First-principles data

PrRe<sub>2</sub>SiC in Cmcm / r²SCAN (remark: 4f moments left out) / magnetization M: 0.00 Bohr magnetons per atom